Simulation summary

a-InGaZnO$_4$, O atom (of a hydroxyl; neighbours Ga at 1.89 Å (which has 4 O), Zn at 2.03 Å (4 O); H at 0.984 Å; 0.98 Å from the defect) at interstitial H (charge +1; as a hydroxyl; nearest metals Ga at 2.3 Å, Ga at 2.4 Å, Zn at 2.6 Å, Zn at 2.6 Å and Ga at 2.9 Å) by LAK on r2SCAN geometries (remark: such values missed their lab check; a learned potential made the glass) → quadrupole coupling C_Q of ¹⁷O 7.34 MHz, field-gradient asymmetry η 0.48